Calculated properties

crystal, space group, case, method, remark, initial-state Si 2p binding-energy shift from the perfect crystal (mean over 3 atoms 3.0 Å from the defect's centre) [eV], initial-state Si 2p binding-energy shift from the perfect crystal (mean over 3 atoms 3.2 Å from the defect's centre) [eV], initial-state Si 2p binding-energy shift from the perfect crystal (mean over 2 atoms 3.9 Å from the defect's centre) [eV], initial-state Si 2p binding-energy shift from the perfect crystal (mean over 2 atoms 4.0 Å from the defect's centre) [eV], initial-state Si 2p binding-energy shift from the perfect crystal (mean over 3 atoms 4.8 Å from the defect's centre) [eV], initial-state Si 2p binding-energy shift from the perfect crystal (mean over 3 atoms 5.1 Å from the defect's centre) [eV]
diamond cubic Si, Fd-3m, "S on Si's site next to Se on Si's site, charge +2", r2SCAN, such values missed their lab check; one k-point can split like atoms by about 0.3 eV; the frozen core may make Si's shifts 10 to 20% too large, 1.39, 1.25, 0.66, 0.62, 0.44, 0.44